Simulation summary

Calculations on Co3PdNi2 (P3m1) with WC yield a net spin moment of 1.1 μB per atom. With LDA, we obtain for FeCoPd6 (P4/mmm) a net spin moment of 0.9 μB per atom.